Calculated properties

| Crystal | Symmetry | Case | Functional | Remark | Result |
|---|---|---|---|---|---|
| SrAl2SiO3N2 | P212121 | hole transport | r²SCAN + SOC | The holes are so heavy that they may hop rather than move in bands, which the calculation assumes | thermopower S with 1e+18 carriers/cm³ at 300 K 709 uV/K; thermopower S with 1e+19 carriers/cm³ at 300 K 511 uV/K; thermopower S with 1e+20 carriers/cm³ at 300 K 314 uV/K; thermopower S with 1e+21 carriers/cm³ at 300 K 123 uV/K |
| LiTa3O8 | C2/c | negative charge carriers (e⁻) | HSE06 + SOC | - | thermopower S with 1e+18 carriers/cm³ at 300 K -595 uV/K; thermopower S with 1e+19 carriers/cm³ at 300 K -397 uV/K; thermopower S with 1e+20 carriers/cm³ at 300 K -207 uV/K; thermopower S with 1e+21 carriers/cm³ at 300 K -58 uV/K |
| Cu2BeSnTe4 | I-4 | hole transport | HSE06 + SOC | - | thermopower S with 1e+18 carriers/cm³ at 300 K 397 uV/K; thermopower S with 1e+19 carriers/cm³ at 300 K 224 uV/K; thermopower S with 1e+20 carriers/cm³ at 300 K 88 uV/K; thermopower S with 1e+21 carriers/cm³ at 300 K 30 uV/K |
| CuTaO3 | Pnma | hole transport | HSE06 + SOC | The holes are so heavy that they may hop rather than move in bands, which the calculation assumes | thermopower S with 1e+18 carriers/cm³ at 300 K 777 uV/K; thermopower S with 1e+19 carriers/cm³ at 300 K 579 uV/K; thermopower S with 1e+20 carriers/cm³ at 300 K 382 uV/K; thermopower S with 1e+21 carriers/cm³ at 300 K 194 uV/K |
| chalcopyrite copper aluminum diselenide | - | negative charge carriers (e⁻) | HSE06 + SOC | - | thermopower S with 1e+18 carriers/cm³ at 300 K -263 uV/K; thermopower S with 1e+19 carriers/cm³ at 300 K -99 uV/K; thermopower S with 1e+20 carriers/cm³ at 300 K -26 uV/K |
| CaCu2O4 | I41/a | holes | r²SCAN + SOC | The undoped crystal's own electrons and holes change the coefficient by 10 μV/K or more up to 10¹⁸ per cm³ at 600 K and up to 10¹⁹ at 900 K, and the second set's often at heavier doping and lower temperature too. Those values, of which some even have their sign reversed, hang on the gap, and on giving electrons and holes the same relaxation time. r2SCAN usually makes a gap too narrow; The holes are so heavy that they may hop rather than move in bands, which the calculation assumes | thermopower S with 1e+18 carriers/cm³ at 300 K 804 uV/K; thermopower S with 1e+19 carriers/cm³ at 300 K 606 uV/K; thermopower S with 1e+20 carriers/cm³ at 300 K 407 uV/K; thermopower S with 1e+21 carriers/cm³ at 300 K 207 uV/K |
| Al(OH)3 | P212121 | electrons | HSE06 + SOC | - | thermopower S with 1e+18 carriers/cm³ at 300 K -384 uV/K; thermopower S with 1e+19 carriers/cm³ at 300 K -195 uV/K; thermopower S with 1e+20 carriers/cm³ at 300 K -59 uV/K |
| Ba3CrO6 | Cmc21 | negative charge carriers (e⁻) | HSE06 + SOC | The electrons are so heavy that they may hop rather than move in bands, which the calculation assumes | thermopower S with 1e+18 carriers/cm³ at 300 K -762 uV/K; thermopower S with 1e+19 carriers/cm³ at 300 K -564 uV/K; thermopower S with 1e+20 carriers/cm³ at 300 K -366 uV/K; thermopower S with 1e+21 carriers/cm³ at 300 K -172 uV/K |
| Ba2V2O7 (barium pyrovanadate) | C2/m | negative charge carriers (e⁻) | r²SCAN + SOC | - | thermopower S with 1e+18 carriers/cm³ at 300 K -723 uV/K; thermopower S with 1e+19 carriers/cm³ at 300 K -525 uV/K; thermopower S with 1e+20 carriers/cm³ at 300 K -328 uV/K; thermopower S with 1e+21 carriers/cm³ at 300 K -145 uV/K |
| BaNb2O6 (barium metaniobate) | Pmma | hole transport | r²SCAN + SOC | - | thermopower S with 1e+18 carriers/cm³ at 300 K 724 uV/K; thermopower S with 1e+19 carriers/cm³ at 300 K 526 uV/K; thermopower S with 1e+20 carriers/cm³ at 300 K 331 uV/K; thermopower S with 1e+21 carriers/cm³ at 300 K 149 uV/K |
| β-aluminum titanate | Cmcm | hole transport | HSE06 + SOC | - | thermopower S with 1e+18 carriers/cm³ at 300 K 515 uV/K; thermopower S with 1e+19 carriers/cm³ at 300 K 319 uV/K; thermopower S with 1e+20 carriers/cm³ at 300 K 142 uV/K; thermopower S with 1e+21 carriers/cm³ at 300 K 61 uV/K |
| BaHfSi3O9 | P-6c2 | electrons | r²SCAN + SOC | - | thermopower S with 1e+18 carriers/cm³ at 300 K -441 uV/K; thermopower S with 1e+19 carriers/cm³ at 300 K -248 uV/K; thermopower S with 1e+20 carriers/cm³ at 300 K -90 uV/K; thermopower S with 1e+21 carriers/cm³ at 300 K -68 uV/K |